DFT-r2SCAN run on O_i in the Mo(110)/a-Al2O3/Mo(110) stack with 6.2 excess O per nm², 1.4 Å from the outermost electrode layer at interface 1, areal density 8.9×10¹³ cm⁻² (remark: one site in one model; the defect moves or rebonds away from this site; only its sign was checked against measurements) finished: change in electron barrier height, ΔΦ_B,n (positive = higher EWF) = 0.30 eV